Simulation summary

r²SCAN shifted to the HSE06 gap + spin-orbit coupling predicts that paraelectric SrBi2Ta2O9 [I4/mmm] has a zero-frequency electronic refractive index of 2.28, an ε_∞ of 5.18, a refractive index n (λ = 589 nm) of 2.36, a Δn (long-wavelength limit) of 0.067, a refractive-index anisotropy at 589 nm of 0.075 and an Abbe value of 21. In experiments on SrBi2Ta2O9 (Cmc21), the refractive index is 2.25 (film, at 1064 nm) and the electronic permittivity is 5.3.
r²SCAN shifted to the HSE06 gap predicts that BaDy2O4 [Pnma] has a zero-frequency electronic refractive index of 1.95, an ε_∞ of 3.82, a refractive index n (λ = 589 nm) of 1.99, a Δn (long-wavelength limit) of 0.025, a refractive-index anisotropy at 589 nm of 0.027 and an Abbe value of 43.
r²SCAN+rVV10 shifted to the HSE06 gap gives Na3Pm2YSe6 [C2/m] a zero-frequency electronic refractive index of 2.38, an ε_∞ of 5.65, a refractive index n (λ = 589 nm) of 2.54, a Δn (long-wavelength limit) of 0.132, a refractive-index anisotropy at 589 nm of 0.179 and an Abbe value of 10.
r²SCAN shifted to the HSE06 gap gives KH2PO4 [P2/c] a zero-frequency electronic refractive index of 1.49, an ε_∞ of 2.22, a refractive index n (λ = 589 nm) of 1.50, a Δn (long-wavelength limit) of 0.059, a refractive-index anisotropy at 589 nm of 0.061 and an Abbe value of 85. Measurements on KH2PO4 (I-42d) find a refractive index of 1.51 (at 546.1 nm), an electronic permittivity of 2.16 (single crystal, at 500 nm, along c, square of index near 500 nm, not long-wavelength limit) and a size of the birefringence of 0.04.